First-principles data

r2SCAN predicts that an O atom (neighbours Zn at 1.92 Å (which has 5 O), In at 2.02 Å (5 O), In at 2.06 Å (4 O); 2.77 Å from the defect) at an O vacancy holding two H (charge 0; as two H on metals; the missing O was bonded to 1 In, 1 Ga and 1 Zn; nearest metals Zn at 2.6 Å, In at 2.6 Å, Ga at 2.7 Å, Zn at 2.9 Å and Zn at 3.2 Å) in low-density amorphous InGaZnO₄ (5.53 g/cm³) (remark: such values missed their lab check; a learned potential made the glass) has a quadrupole coupling C_Q of ¹⁷O of 5.30 MHz and a field-gradient asymmetry η of 0.12.